AgGe₂Y₂ (space group P4/mbm) by rSCAN (remark: doubtful: it includes the strain energy of another functional's geometry) → formation energy from the elements -0.80 eV per atom
CaMgTe₄ (space group P2₁/c) by DFT-PBE → V/N 33.0 Å^3/atom
rocksalt HfN (space group Fm3̄m) by rSCAN → near-Fermi-level density of states (DOS, window half-width ≈ 0.2 eV) 0.285 states/eV per atom, average electron speed at the Fermi level 11.45 10⁵ m/s
CH (space group P3̄m1), +1.5% [112̄0]/[11̄00] shear strain by PBE+D3(BJ) → E_strain 1.133 meV per atom, τ 3.809 GPa
BiLi₂NbO₆ (space group R3̄) by DFT (LDA) (remark: doubtful: it includes the strain energy of another functional's geometry) → formation energy from the elements -2.18 eV per atom
beta1-AlCu₃ by SevenNet-0 (machine-learned potential) → formation energy from the elements -0.17 eV per atom; vs expt.: AlCu3 (phase not stated): formation enthalpy -16.8 kcal/mol (298 K)
BGa₂N₄Y (space group Pm) by r2SCAN0 → computed minimum direct band gap 3.971 eV
Hg₂Sb₂Te₅ (space group P3̄m1), P3̄m1 configuration, 29% heteroatomic pairs by DFT-PBEsol → a 4.310 Å, c lattice constant 16.39 Å, density 8.079 g/cm³, mean nearest-neighbour distance 3.013 Å